DFT results

Calculations on a substitutional Pb impurity at the In site (Pb_In) in L12 Pt3In in Pm-3m (12.5% Pb-doped) with r2SCAN+rVV10 yield a DOS within ~0.4 eV of E_F of 0.633 states/eV per atom.
With optB88-vdW, we obtain for a substitutional Y impurity at the Sc site (Y_Sc) in Mg7Sc in Fm-3m (1 of 8 replaced) a DOS within ~0.4 eV of E_F of 0.715 states/eV per atom.
With v2-sregTM, we obtain for BaIn4Bi2 in P42/mnm a DOS within ~0.4 eV of E_F of 0.482 states/eV per atom.
With DFT (LDA), we obtain for SrY4Se5 in R-3m a DOS within ~0.4 eV of E_F of 0.424 states/eV per atom.
Calculations on a substitutional Au impurity at the Pt site (Au_Pt) (site 2 of 3) in TaRh6Pt5 in Cmmm (1 of 15 replaced) with BEEF-vdW yield a DOS within ~0.4 eV of E_F of 1.171 states/eV per atom.
Calculations on Ga substituting for In (3-fold site) in Ba3In5 in P63/mmc (1 in 20) with DFT (r2SCAN) yield a DOS within ~0.4 eV of E_F of 0.484 states/eV per atom.
Calculations on YIr4Ge6 in I-42m with BEEF-vdW yield a DOS within ~0.4 eV of E_F of 0.334 states/eV per atom.
With DFT (r2SCAN), we obtain for a substitutional Ga impurity at the Co site (Ga_Co) in Mn7Co in Fm-3m (1 of 4 replaced) (remark: doubtful: the cells may be in different spin or electronic states, so their differences needn't come from the stated change) a DOS within ~0.4 eV of E_F of 0.605 states/eV per atom, a spin polarization near E_F of -27.03 % and a total magnetic moment per cell of 9.328 μB.